Calculated properties

formula	space group	measured	functional	remark	result
Cr₂GeTe₃	P3̄, no. 147	-	r²SCAN+rVV10	the magnetic order is undecided	largest atomic moment 3.58 μB; magnetisation 0.51 T; size of the spin polarisation at Fermi level 95 %; lead of parallel spins over the best other order 0.0 meV per magnetic atom
MnTh2CN2	Immm	-	DFT (r2SCAN)	-	largest atomic moment 2.55 μB; magnetisation 0.00 T; size of the spin polarisation at Fermi level 0.00 %; lead of parallel spins over the best other order -235 meV per magnetic atom
Cr₂Y₂S₅	Pnma, no. 62	-	r²SCAN+rVV10	-	largest atomic moment 3.37 μB; magnetisation 0.00 T; size of the spin polarisation at Fermi level 0.00 %; lead of parallel spins over the best other order -25 meV per magnetic atom
RuAg₄O₅	P1̄, no. 2	-	DFT (r2SCAN)	-	largest atomic moment 1.33 μB; magnetisation 0.25 T; size of the spin polarisation at Fermi level 4 %; lead of parallel spins over the best other order 13 meV per magnetic atom
MnGeN2	Pna21	ordered moment = 3.5 μB (for Mn, 298 K)	DFT (r2SCAN)	-	largest atomic moment 3.86 μB; magnetisation 0.00 T; lead of parallel spins over the best other order -224 meV per magnetic atom
Co3Rh5	P63/mmc	-	DFT (r2SCAN)	-	largest atomic moment 2.19 μB; magnetisation 0.00 T; size of the spin polarisation at Fermi level 0.00 %; lead of parallel spins over the best other order -14 meV per magnetic atom
molybdenum(V) oxide (Mo₂O₅)	C2/c, no. 15	-	r²SCAN+U	-	largest atomic moment 1.52 μB; magnetisation 0.00 T; lead of parallel spins over the best other order -4 meV per magnetic atom
MnNbSi	F4̄3m, no. 216	-	DFT (r2SCAN)	-	largest atomic moment 2.30 μB; magnetisation 0.48 T; size of the spin polarisation at Fermi level 98 %; lead of parallel spins over the best other order 62.3 meV per magnetic atom
HfV2O5	Cc	-	r²SCAN+U	-	largest atomic moment 1.51 μB; magnetisation 0.00 T; lead of parallel spins over the best other order -3 meV per magnetic atom
FeCsBP₃O₁₁	Pnma, no. 62	-	r²SCAN+U	-	largest atomic moment 4.09 μB; magnetisation 0.00 T; lead of parallel spins over the best other order -15 meV per magnetic atom
VTaSbTe₆	P2, no. 3	-	r²SCAN+rVV10	the magnetic order is undecided	largest atomic moment 1.98 μB; magnetisation 0.07 T; size of the spin polarisation at Fermi level 53 %
HfMoCo4Al2	P4/mmm	-	DFT (r2SCAN)	-	largest atomic moment 1.17 μB; magnetisation 0.44 T; size of the spin polarisation at Fermi level 97 %; lead of parallel spins over the best other order 110 meV per magnetic atom
Fe₂MgSr	P4/nmm, no. 129	-	DFT (r2SCAN)	-	largest atomic moment 2.86 μB; size of the spin polarisation at Fermi level 30 %
Ni2SnRuO6	C2	-	r²SCAN+U+rVV10	-	largest atomic moment 1.68 μB; magnetisation 0.00 T; lead of parallel spins over the best other order -45 meV per magnetic atom
Ca3Ni5	P63/mmc	-	DFT (r2SCAN)	-	largest atomic moment 0.29 μB; magnetisation 0.08 T; size of the spin polarisation at Fermi level 54 %; lead of parallel spins over the best other order 8 meV per magnetic atom
VYbO₂	Fd3̄m, no. 227	-	DFT (r2SCAN)	-	largest atomic moment 2.08 μB; magnetisation 0.00 T; lead of parallel spins over the best other order -127.2 meV per magnetic atom